Calculated properties

Within r2SCAN with HSE06 band edges, Sb on Ge's site in Ag2BeGeS4 (I-4) is found to have an E(+/0) - E_VBM of 1.36 eV, an E_CBM - E(+/0) of 1.29 eV, an E(0/-) - E_VBM of 1.64 eV and an E_CBM - E(0/-) of 1.02 eV.